Crystal, Space group, System, Theory, Remark, Result
MeSH adsorbed on bare Cu2O(111), -, molecularly adsorbed at 0.81 per nm², r2SCAN+rVV10, -, "min. d(S–Cu), adsorbate S to surface Cu 2.16 Å; largest-magnitude change in S-H bond length on adsorption (signed) 0.013 Å; largest-magnitude change in S-C bond length on adsorption (signed) 0.008 Å; largest-magnitude change in C-H bond length on adsorption (signed) 0.001 Å"
Si–N bond cleavage in Si(NH2)3-NHBH2 (a cluster model of SiBN) by HF together with H3O⁺ in aqueous solution, -, "extra explicit H2O: 3, etchant: 1 mol/L, preassociated, mechanism: associative", LC-ωPBE-D3(BJ)/SMD//B3LYP-D4, "this method missed its lab check; the change with temperature is unreliable; probably overstates the barrier, as another protonated group would leave first; ωB97M-V's Si-N barriers are far below those from measured etch rates", log10(k_Eyring/s⁻¹) per bond at 80 °C with 1 mol/L pre-associated etchant -4.6
the reaction NH3* → NH2* + H* on Ru(0001) precovered with 1.9 (EtCp) per nm², -, 1.59 nm² cell, r2SCAN+rVV10//rev-vdW-DF2, not checked against measurements, ΔE_rxn (species adsorbed separately) -0.39 eV
Cu(111) + 1.1 F nm⁻² (terrace), -, "etch step *CuF + *F → CuF2(g) (the Cu is an adatom, and takes F from the terrace), 0.88 nm² slab cell", r2SCAN+rVV10, not checked against measurements, "reaction energy to the adsorbed products, before desorption -0.32 eV"
monoclinic ordered Ga0.125Al0.875N, Cm, "Ti interstitial defect (Ti_i), alloy with ordered site occupancies", r2SCAN with HSE06 band edges, a lower state may be missing, highest stable charge state 4 e; lowest thermodynamically stable charge state -2 e
M-phase (P21/c) Hf0.5Zr0.5O2 (-111) film with 5 layers of metal ions and vacuum on both sides, -, "cations ordered in alternating Hf and Zr planes, 4 HF per surface, in-plane cell area 44 Å²", LDA on r2SCAN+rVV10 geometries, not checked against measurements, "γ_surf (mean of both faces, relative to the crystal and free HF at 0 K) -1.33 J/m²; energy above the monoclinic bulk (space group P21/c), with HF referenced to the free molecule at 0 K -364.7 meV per cation; ΔE per adsorbed HF with respect to the clean film (negative when adsorption is favored) -1.832 eV"
"InGaZnO4 (amorphous, quench rate = 270 K/ps)", -, "In atom (with a share of the trapped electrons; neighbours O at 2.19, 2.21, 2.31 and 2.31 Å; nearest metal In at 2.83 Å; 3.45 Å from the defect) at interstitial H (charge -1; as a hydroxyl; nearest metals Ga at 2.5 Å, In at 2.7 Å, Zn at 3.0 Å, In at 3.4 Å and In at 3.5 Å)", r2SCAN ΔSCF, "not checked against measurements; a learned potential made the glass; it may ionize in a larger cell; metals trap two of the electrons, and in HSE06 such forms are almost never as stable as charge +1; without the cell's charged background, about 0.2 eV higher per unit of positive charge", "In 3d chemical shift in binding energy, referenced to the average of all In sites in the defect-free film -0.69 eV"
CH3CHCH2/Co(0001), -, -, optB88-vdW//rev-vdW-DF2, the same calculation in rev-vdW-DF2 missed its lab check on binding energies, Gibbs free energy change on adsorption (harmonic) at 200 °C and 10 Pa 0.22 eV; Gibbs free energy change on adsorption (harmonic) at 300 °C and 10 Pa 0.49 eV; Gibbs free energy change on adsorption (harmonic) at 400 °C and 10 Pa 0.75 eV